GaIn₃NAs₃ in R3m, rhombohedral, at a pressure of 8 GPa; hybrid DFT (HSE06); DOS near EF (about ±0.2 eV): 0.085 states/eV per atom